formula; space group; functional; result
orthorhombic Cu₃TaTe₂S₂; Cmm2, no. 35; r2SCAN+rVV10; "density 6.26 g/cm³; energy above competing phases 31 meV/atom; cohesive energy 4.48 eV/atom"
monoclinic Ca₂Pd₂Sn; C2/c, no. 15; r2SCAN meta-GGA; "density 5.99 g/cm³; energy above competing phases -8 meV/atom; cohesive energy 3.94 eV/atom; states at Fermi level 0.63 per eV per atom"
rhombohedral Co₄Ni₃; R3̄m, no. 166; r2SCAN+rVV10; "density 9.30 g/cm³; energy above competing phases 38 meV/atom; cohesive energy 4.94 eV/atom; states at Fermi level 0.85 per eV per atom"
Mg4VO5; R-3m; r2SCAN+U; "density 4.01 g/cm³; energy above competing phases 0 meV/atom"
tetragonal Mg₃NiO₄; I4/mmm, no. 139; r2SCAN+U; "density 4.39 g/cm³; energy above competing phases -4 meV/atom"
cubic Gd₃AlO; Pm3̄m, no. 221; r2SCAN meta-GGA; "density 7.82 g/cm³; energy above competing phases 22 meV/atom; cohesive energy 5.12 eV/atom; states at Fermi level 0.38 per eV per atom"
rhombohedral SrMg₂(AsO₄)₂; R3̄, no. 148; r2SCAN meta-GGA; "density 4.36 g/cm³; energy above competing phases 20 meV/atom; cohesive energy 4.90 eV/atom"
LaCuOTe; P4/nmm; r2SCAN+rVV10; "density 7.15 g/cm³; energy above competing phases 5 meV/atom; cohesive energy 5.54 eV/atom"